Computed values

formula	system	method	remark	result
amorphous SiO2 with 4.1 OH per 100 Å² of surface	reaction [C5H9O2]* + MoCl5 → Cl* + [C5H9O2]MoCl4 at a full inhibitor layer of pivalic acid (bound by tBuCOOH + OH* → C5H9O2* + H2O; 2.8 per nm²), 1.45 nm² cell	r2SCAN+rVV10	an unconfirmed saddle; one patch of a glass that a learned potential made; the slab has a lower form	qB(reacting Si, TS) from Bader charge analysis 3.26 e; qB(reacting O, TS) from Bader charge analysis -1.29 e; qB(reacting Mo, TS) from Bader charge analysis 2.20 e; qB(reacting Cl, TS) from Bader charge analysis -0.68 e
a-Si3N4 surface bearing 4.3 NH2 groups and 4.3 NH groups per nm²	reaction MoF6 → MoF5* + F* (opening one of the surface's Si-N bonds), 1.16 nm² cell	r2SCAN+rVV10	one patch of a glass that a learned potential made; the slab has a lower form	qB(reacting Si, TS) from Bader charge analysis 3.18 e; qB(reacting N, TS) from Bader charge analysis -1.76 e; qB(reacting Mo, TS) from Bader charge analysis 3.10 e; qB(reacting F, TS) from Bader charge analysis -0.70 e